Computed values

1. Ba2NiIrIn4 intermetallic (space group Amm2, orthorhombic): r2SCAN electrons per atom (filled shells, Ba 5p) 5.9, band centre from the Fermi level (filled shells, Ba 5p) -13.73 eV, electrons per atom (filled shells, Ni 3d) 9.0, band centre from the Fermi level (filled shells, Ni 3d) -1.42 eV, electrons per atom (filled shells, Ir 5d) 8.3, band centre from the Fermi level (filled shells, Ir 5d) -2.05 eV
2. CaAu2InAl intermetallic (space group P4/nmm, tetragonal): r2SCAN resistivity times mean free path along worst axis 32.6 ×10⁻¹⁶ Ω m²
3. yttrium gallium germanide (Y5Ga2Ge) (space group I4/mcm, tetragonal): r2SCAN states at the Fermi level 0.80 per eV per atom
4. SrPd2GeAs (space group I4mm, tetragonal): r2SCAN formation energy -0.80 eV/atom
5. FePt2Cu intermetallic (space group Pmmm, orthorhombic): r2SCAN plasma frequency 6.42 eV, rms Fermi velocity 6.81 ×10⁵ m/s, resistivity times mean free path 9.26 ×10⁻¹⁶ Ω m², lowest plasma frequency 5.64 eV, highest plasma frequency 7.17 eV, resistivity times mean free path along best axis 6.57 ×10⁻¹⁶ Ω m²
6. La3Al intermetallic (space group Pmmn, orthorhombic): r2SCAN nearest neighbours (La–La) 3.21 Å, nearest neighbours (La–Al) 3.32 Å
7. ScZrIrAg intermetallic (space group F-43m, cubic): r2SCAN mean Bader basin volume (Sc) 10.5 Å³, mean Bader basin volume (Zr) 14.1 Å³, mean Bader basin volume (Ir) 28.2 Å³, mean Bader basin volume (Ag) 20.9 Å³
8. LaRh2Al5 intermetallic (space group Immm, orthorhombic): r2SCAN mean Bader charge (La) 1.51 e, mean Bader charge (Rh) -4.01 e, mean Bader charge (Al) 1.30 e
9. HgNi2TeO6 (space group R3, rhombohedral): r2SCAN+U effective density of valence states at 300 K 1.8e+20 per cm³, distance to the next valence band of its spin 0.00 eV, distance to the valence top of the other spin 0.22 eV
10. CsRbAgBi intermetallic (space group Ama2, orthorhombic): HSE06 calculated band gap 1.37 eV
11. TiNiGa (space group P-62m): r2SCAN mean Bader basin volume (Ti) 10.2 Å³, mean Bader basin volume (Ni) 15.5 Å³, mean Bader basin volume (Ga) 15.2 Å³
12. neptunium silver antimonide (NpAgSb2) (space group P4/nmm, tetragonal): r2SCAN calculated band gap with spin-orbit coupling 0.00 eV